Calculated properties

compound, space group, system, theory, ⁶⁹Ga quadrupolar coupling constant CQ [MHz], site spin magnetisation (Voronoi-cell integration) [electrons]
monoclinic gallium(III) oxide, -, "substitutional osmium impurity at the gallium site, charge +2, spin 3/2, on the Ga site with 6 O at a mean 2.00 Å, about Cs symmetry, nucleus: Ga with 4 O at 1.81 to 1.90 Å, 3.41 Å from the atom with the most spin, mean of 2 alike", r²SCAN on HSE06 geometries, 26.3, 0.008
wurtzite GaN, P63mc, "Pt on Ga's site, charge +2, spin 1/2, about Cs symmetry, nucleus: Ga with 4 N at 1.92 to 1.97 Å, 3.29 Å from the atom with the most spin, mean of 2 alike", PBEsol on HSE06 geometries, 18.1, 0.012